At the r2SCAN+D4 level, Sc3SbO6 (P-3) shows a sliding energy barrier of 3.29 meV Å⁻² and an energy barrier for interlayer sliding at the more resistant gap if two exist of 3.29 meV Å⁻². According to r2SCAN+D4, LiNb2Se4 (P-3m1) has a sliding energy barrier of 1.98 meV Å⁻² and an energy barrier for interlayer sliding at the more resistant gap if two exist of 1.98 meV Å⁻². According to r²SCAN, NbS2F2 (P-1) has a sliding energy barrier of 0.91 meV Å⁻² and an energy barrier for interlayer sliding at the more resistant gap if two exist of 0.91 meV Å⁻². According to r2SCAN+rVV10, Nb2CCl2 (R-3m) has a sliding energy barrier of 1.25 meV Å⁻² and an energy barrier for interlayer sliding at the more resistant gap if two exist of 1.25 meV Å⁻². According to optB86b-vdW, RuOsO2Br4 (C2/m) has a sliding energy barrier of 5.48 meV Å⁻² and an energy barrier for interlayer sliding at the more resistant gap if two exist of 5.48 meV Å⁻².